At the rev-vdW-DF2 level, MoO2Cl2* → MoOCl2* + O* on Mo(321) precovered with 16.2 B/nm² (1.11 nm² surface supercell) (remark: the search may have missed a lower arrangement of the layer) shows a Mo-O separation at the saddle point for the dissociating bond of 2.49 Å, an absolute value of the transition-state imaginary frequency, frozen slab of 183 cm^-1, a q_Bader(ads) at the TS of -1.86 e and a zero-point energy contribution to the forward activation barrier of -0.04 eV.